First-principles data

an isolated pair of neutral Sb and Hf atoms (lowest electronic state found, the interaction energy over the bare nuclei's repulsion) was studied in scalar-relativistic r2SCAN (remark: not checked against measurements; lacks spin-orbit coupling, which matters here), where its screening function (1.1 Å apart) equals 0.00381, its screening function (1.2 Å apart) equals 0.00274, its screening function (1.3 Å apart) equals 0.00197, its screening function (1.4 Å apart) equals 0.00141, its screening function (1.5 Å apart) equals 0.00100 and its screening function (1.6 Å apart) equals 0.000701.

a freestanding ZrO2 membrane with (011) faces and 4 cation layers, derived from the polar oIII polymorph (Pca2_1) (c-axis polarization, 38 Å² cell, 3 H2O added to each surface, 1 H⁺ relocated from the positively poled to the negatively poled surface) was studied in r2SCAN+rVV10 (remark: not checked against measurements), where its mean Bader charge of H2O bound to no cations (at the polarization's negative face) equals 0.00 e, its mean bond length of H2O bound to 1 cation (at the polarization's negative face) equals 2.28 Å and its mean Bader charge of H2O bound to 1 cation (at the polarization's negative face) equals 0.01 e.

Within ωB97M-V/SMD//B3LYP-D4 with no outer waters, the aqueous equilibrium [SnCl3]⁻ + Cl⁻ ⇌ [SnCl4]²⁻ (remark: this method missed its lab check; the method's mean absolute error on like measurements is 8.1 log units) is found to have a log10 of the binding constant at 25 °C of -2.1 and a standard Gibbs energy of reaction at 25 °C of 12.0 kJ/mol.

the third intermediate in the aqueous cleavage of the Hf-N bond of Hf(NH2)3-NHHf(NH2)3 (a cluster model of a nitrogen-rich nitride of Hf) by HF2⁻ (3 further explicit waters, etchant at 1 mol/L, a path on which the metal first binds the new group; at this point: with the bond whole and a new group other than water on the metal) was studied in B3LYP-D4/C-PCM, where its Hf-N distance (bond to the leaving group) equals 2.313 Å.